Relaxed structures from a DFT study of a kink in the step along [001] on the (110) surface of W (Im-3m); unreconstructed, from the vicinal (14 7 -1) surface with kinks 11.0 Å apart and terraces 6.7 Å wide

They can include metastable forms, forms that only their symmetry keeps from distorting, and reference structures, such as a clean host or a free molecule. Many lattices were held, and may come from another functional.

A slab (59 W atoms), relaxed in PBEsol:
59
Lattice="11.271 0 0 1.326 6.9325 0 0 0 23.7" pbc="T T F"
W 3.51 3.699 6.236
W 11.726 4.331 6.411
W 8.639 4.919 6.606
W 5.472 5.379 6.741
W 2.414 5.986 6.9
W 10.599 6.558 7.084
W 6.169 0.195 7.268
W 3.107 0.797 7.434
W 11.275 1.411 7.634
W 8.153 1.982 7.852
W 5.086 2.618 7.996
W 1.988 3.205 8.21
W 10.162 3.792 8.405
W 7.067 4.383 8.618
W 3.981 5.002 8.857
W 12.156 5.595 9.062
W 9.068 6.186 9.26
W 5.977 6.772 9.436
W 1.546 0.447 9.626
W 9.722 1.034 9.818
W 6.64 1.619 10.025
W 3.55 2.205 10.231
W 11.712 2.802 10.455
W 8.625 3.399 10.654
W 5.535 3.983 10.848
W 2.433 4.573 11.057
W 10.605 5.167 11.253
W 7.51 5.752 11.453
W 4.419 6.339 11.654
W 0 0 11.85
W 8.178 0.593 12.046
W 5.087 1.18 12.247
W 1.992 1.765 12.447
W 10.164 2.36 12.643
W 7.062 2.949 12.852
W 3.972 3.533 13.046
W 0.885 4.131 13.245
W 9.047 4.727 13.469
W 5.957 5.313 13.675
W 2.875 5.898 13.882
W 11.051 6.486 14.074
W 6.62 0.16 14.264
W 3.529 0.747 14.44
W 0.441 1.338 14.638
W 8.616 1.931 14.843
W 5.53 2.549 15.082
W 2.435 3.141 15.295
W 10.608 3.727 15.49
W 7.511 4.314 15.704
W 4.444 4.95 15.848
W 1.322 5.521 16.066
W 9.49 6.136 16.266
W 6.428 6.738 16.432
W 1.998 0.374 16.616
W 10.183 0.947 16.8
W 7.125 1.553 16.959
W 3.958 2.013 17.094
W 0.871 2.602 17.289
W 9.087 3.233 17.464

A slab (45 W atoms), relaxed in PBEsol:
45
Lattice="11.271 0 0 1.326 6.9325 0 0 0 20.9" pbc="T T F"
W 3.081 0.912 6.241
W 11.272 1.531 6.417
W 8.188 2.129 6.609
W 5.033 2.578 6.751
W 1.961 3.186 6.909
W 10.154 3.758 7.088
W 7.056 4.337 7.273
W 3.985 4.937 7.437
W 12.154 5.554 7.636
W 9.047 6.132 7.857
W 5.973 6.76 8.005
W 1.548 0.413 8.218
W 9.72 1.005 8.418
W 6.626 1.591 8.635
W 3.541 2.198 8.871
W 11.714 2.795 9.075
W 8.628 3.387 9.269
W 5.537 3.976 9.443
W 2.435 4.579 9.627
W 10.605 5.175 9.821
W 7.513 5.756 10.029
W 4.429 6.337 10.228
W 0 0 10.45
W 8.168 0.596 10.672
W 5.084 1.176 10.871
W 1.992 1.757 11.079
W 10.162 2.354 11.273
W 7.06 2.956 11.457
W 3.969 3.545 11.631
W 0.883 4.138 11.825
W 9.056 4.734 12.029
W 5.971 5.341 12.265
W 2.877 5.928 12.482
W 11.049 6.52 12.682
W 6.624 0.172 12.895
W 3.55 0.8 13.043
W 0.443 1.379 13.264
W 8.612 1.996 13.463
W 5.541 2.596 13.627
W 2.443 3.175 13.812
W 10.636 3.746 13.991
W 7.564 4.354 14.149
W 4.409 4.804 14.291
W 1.325 5.401 14.483
W 9.516 6.021 14.659
